Simulation summary

DD-PBE0 on HSE06 geometries run on sinoite (Si2N2O), interstitial H atom neighboring an O-on-N antisite defect, charge -1, spin 1/2, about C1 symmetry, nucleus: H with 1 Si at 1.47 Å, part of the defect, 2.75 Å from the atom with the most spin (remark: this charge is never the stable one) finished: isotropic ¹H HFCC a_iso = 63.8 MHz, ¹H anisotropic hyperfine constant b (A∥ = a + 2b) = 4.05 MHz, Voronoi spin population of the atom = 0.084 electrons
r2SCAN on HSE06 geometries run on Si, interstitial H atom neighboring Au at a substitutional site, charge +1, spin 1/2, about C1 symmetry, nucleus: H with 1 Si at 1.65 Å and 1 Au at 1.73 Å, part of the defect, 2.83 Å from the atom with the most spin finished: isotropic ¹H HFCC a_iso = -15.3 MHz, ¹H anisotropic hyperfine constant b (A∥ = a + 2b) = 2.38 MHz, Voronoi spin population of the atom = 0.024 electrons
DD-PBE0 on HSE06 geometries run on o-HfO2 (Pca2_1, orthorhombic), interstitial H atom neighboring an interstitial H atom, charge +1, spin 1/2, about C1 symmetry, nucleus: H with 1 O at 0.97 Å and 2 Hf at 2.44 to 2.45 Å, part of the defect, 2.9 Å from the atom with the most spin (remark: this charge is never the stable one; the electron may be partly the host's own) finished: isotropic ¹H HFCC a_iso = -0.02 MHz, ¹H anisotropic hyperfine constant b (A∥ = a + 2b) = 2.02 MHz, Voronoi spin population of the atom = 0.003 electrons
PBEsol on HSE06 geometries run on 4H-SiC (P6_3mc, hexagonal), interstitial H atom neighboring a Si-on-C antisite defect, 4H polytype, charge 0, spin 1/2, on the hexagonal site of C, about Cs symmetry, nucleus: H with 2 Si at 1.66 to 1.84 Å, part of the defect and with the most spin (remark: this charge is never the stable one) finished: isotropic ¹H HFCC a_iso = 404 MHz, ¹H anisotropic hyperfine constant b (A∥ = a + 2b) = 3.11 MHz, Voronoi spin population of the atom = 0.225 electrons
r2SCAN on HSE06 geometries run on wurtzite AlN (P63mc), vacancy of Al next to interstitial H, charge 0, spin 1, about Cs symmetry, nucleus: H with 1 N at 1.03 Å, part of the defect, 2.65 Å from the atom with the most spin finished: isotropic ¹H HFCC a_iso = 0.70 MHz, ¹H anisotropic hyperfine constant b (A∥ = a + 2b) = -1.00 MHz, Voronoi spin population of the atom = 0.009 electrons
PBEsol on HSE06 geometries run on α-quartz SiO2 (P3_221, trigonal), interstitial H atom neighboring a N substitutional on O, charge +1, spin 1/2, about C1 symmetry, nucleus: H with 1 N at 1.03 Å, part of the defect, 1.03 Å from the atom with the most spin finished: isotropic ¹H HFCC a_iso = -40.5 MHz, ¹H anisotropic hyperfine constant b (A∥ = a + 2b) = 23.0 MHz, Voronoi spin population of the atom = 0.043 electrons
HSE06 run on β-Si3N4 (P63/m), P on Si's site next to interstitial H, charge -1, spin 1/2, about C1 symmetry, nucleus: H with 1 N at 1.02 Å, part of the defect, 2.65 Å from the atom with the most spin (remark: this charge is never the stable one) finished: isotropic ¹H HFCC a_iso = -0.04 MHz, ¹H anisotropic hyperfine constant b (A∥ = a + 2b) = 2.20 MHz, Voronoi spin population of the atom = 0.002 electrons
DD-PBE0 on HSE06 geometries run on α-Al2O3 (R-3c), interstitial H next to interstitial H, charge +1, spin 1/2, about C1 symmetry, nucleus: H with 1 O at 1.06 Å and 1 H at 1.14 Å, part of the defect, 1.14 Å from the atom with the most spin (remark: this charge is never the stable one) finished: isotropic ¹H HFCC a_iso = 39.9 MHz, ¹H anisotropic hyperfine constant b (A∥ = a + 2b) = 48.2 MHz, Voronoi spin population of the atom = 0.082 electrons